Computed values

With HSE06 hybrid DFT, we obtain for polar orthorhombic HfO2 (space group 29) with cation-site Mn at 9.38% and compensating O vacancies on 4.69% of the O sublattice (fully relaxed (zero stress), one Hf29Mn3O61 SQS realization, single ferroelectric domain, Voigt axes 1 ∥ long lattice vector and 3 ∥ P counted from fluorite) (remark: not checked against measurements; the polar phase is strongly distorted) a piezoelectric constant d33,f of a clamped film (along c) of 1.81 pm/V.
With DFT (PBEsol), we obtain for Ca-Hf co-doped wurtzite AlN with 16.7% Ca and 16.7% Hf on the cation sites ((0001) film, +3% biaxial strain, one Al32Ca8Hf8N48 SQS, single-domain) (remark: the same calculation in r2SCAN+rVV10 missed its lab check) a piezoelectric constant d33,f of a clamped film (along its normal) of 18.50 pm/V.
With r2SCAN+rVV10, we obtain for polar orthorhombic ZrO2 (space group 29) with cation-site Lu at 12.5% and compensating O vacancies on 3.12% of the O sublattice (fully relaxed (zero stress), one Zr28Lu4O62 SQS realization, single ferroelectric domain, Voigt axes 1 ∥ long lattice vector and 3 ∥ P counted from fluorite) (remark: not checked against measurements; functionals disagree widely) a piezoelectric constant d33,f of a clamped film (along c) of -1.10 pm/V.
Calculations on w-Al0.67Sc0.33N:Y with Y at 8.33% of cation sites ((0001) film, +3% biaxial strain, one Al28Sc16Y4N48 SQS, single-domain) with DFT (PBEsol) (remark: the same calculation in r2SCAN+rVV10 missed its lab check; functionals disagree widely) yield a piezoelectric constant d33,f of a clamped film (along its normal) of 40.49 pm/V.
With r2SCAN+rVV10, we obtain for polar orthorhombic ZrO2 (space group 29) with cation-site Nd at 6.25% and compensating O vacancies on 1.56% of the O sublattice ((111)-oriented film, ε = 0% (biaxial), one Zr30Nd2O63 special quasirandom structure, monodomain, x1 along the long cell axis, x3 along P referenced to fluorite) (remark: not checked against measurements) a piezoelectric constant d33,f of a clamped film (along its normal) of -3.03 pm/V.
With DFT (PBEsol), we obtain for wurtzite-type ZnO containing La at 12.5% of cation sites and charge-balancing cation vacancies at 6.25% of cation sites (zero external stress, random alloy modelled by one Zn39La6O48 SQS, no domain walls) (remark: the same calculation in r2SCAN+rVV10 missed its lab check) a piezoelectric constant d33,f of a clamped film (along c) of 8.06 pm/V.
Calculations on Zn-Si co-doped wurtzite AlN with 8.33% Zn and 8.33% Si on the cation sites ((0001) film, -2% biaxial strain, one Al40Zn4Si4N48 SQS, single-domain) with DFT-LDA (remark: the same calculation in r2SCAN+rVV10 missed its lab check) yield a piezoelectric constant d33,f of a clamped film (along its normal) of 2.79 pm/V.
Calculations on w-GaN:B with B at 4.17% of cation sites ((0001) film, -1% biaxial strain, one Ga46B2N48 SQS, single-domain) with DFT-LDA (remark: the same calculation in r2SCAN+rVV10 missed its lab check) yield a piezoelectric constant d33,f of a clamped film (along its normal) of 1.50 pm/V.
Calculations on polar orthorhombic Hf0.5Zr0.5O2 (space group 29) with cation-site Y at 6.25% and compensating O vacancies on 1.56% of the O sublattice ((001)-oriented film, ε = +3% (biaxial), one Hf15Zr15Y2O63 special quasirandom structure, monodomain, x1 along the long cell axis, x3 along P referenced to fluorite) with r2SCAN+rVV10 (remark: not checked against measurements) yield a piezoelectric constant d33,f of a clamped film (along its normal) of -7.55 pm/V.
Calculations on polar orthorhombic ZrO2 (space group 29) with cation-site Sb at 12.5% and compensating O vacancies on 3.12% of the O sublattice (fully relaxed (zero stress), one Zr28Sb4O62 SQS realization, single ferroelectric domain, Voigt axes 1 ∥ long lattice vector and 3 ∥ P counted from fluorite) with HSE06 hybrid DFT (remark: not checked against measurements; functionals disagree widely) yield a piezoelectric constant d33,f of a clamped film (along c) of -13.26 pm/V.
Calculations on polar orthorhombic (Pca21) ZrO2 with Si on 6.25% of the cation sites ((111) film at +1% biaxial strain, one quasi-random Zr30Si2O64 cell, single domain, axis 1 the long one and 3 along the polarization as counted from fluorite) with r2SCAN+rVV10 (remark: not checked against measurements; the polar phase is strongly distorted) yield a piezoelectric constant d33,f of a clamped film (along its normal) of 0.41 pm/V.
With r2SCAN+rVV10, we obtain for polar orthorhombic Hf0.5Zr0.5O2 (space group 29) with cation-site Ga at 6.25% and compensating O vacancies on 1.56% of the O sublattice ((001)-oriented film, ε = 0% (biaxial), one Hf15Zr15Ga2O63 special quasirandom structure, monodomain, x1 along the long cell axis, x3 along P referenced to fluorite) (remark: not checked against measurements) a piezoelectric constant d33,f of a clamped film (along its normal) of -3.11 pm/V.